Simulation summary

formula & case & functional & bromine Bader net charge at a total defect charge of +1 [e] & bromine Bader net charge at a total defect charge of 0 [e] & bromine Bader net charge at a total defect charge of -1 [e] \\
\hline
3R-MoS2 & Br-for-S substitution, site 3a, first coordination shell 3 × Mo, average site–Mo distance 2.40 Å & r²SCAN+rVV10 & -0.34 & -0.39 & -0.44 \\